When S in place of one Ti atom in the top plane of the Ti(0001) surface is calculated with rev-vdW-DF2 (remark: magnetic, but relaxed without spin), the signed vertical distance of S above the clean slab's top atoms is 0.03 Å, the off-site displacement of S is 0.04 Å, the nearest S–Ti separation is 2.71 Å, the Bader charge on S is -1.39 e and the maximum displacement of the host atoms is 0.08 Å.
When S in place of one N atom 4.8 Å below the N-terminated ε-TaN(10-11) surface is calculated with rev-vdW-DF2, the signed vertical distance of S above the clean slab's top atoms is -4.78 Å, the off-site displacement of S is 0.10 Å, the nearest S–Ta separation is 2.23 Å, the Bader charge on S is -1.21 e and the maximum displacement of the host atoms is 0.27 Å.
When atomic S on the Al/Co-terminated CoAl(110) surface (1.5 S atoms/nm², most stable site) is calculated with rev-vdW-DF2, the signed vertical distance of S above the clean slab's top atoms is 1.54 Å, the nearest S–Co separation is 2.20 Å, the nearest S–Al separation is 2.37 Å and the Bader charge on S is -0.88 e.